Simulation summary

compound	symmetry	functional	density [g/cm³]	energy above competing phases [meV/atom]	cohesive energy [eV/atom]	states at Fermi level [per eV per atom]
RhNi4Nb	No. 8	r2SCAN	9.76	79	5.27	0.91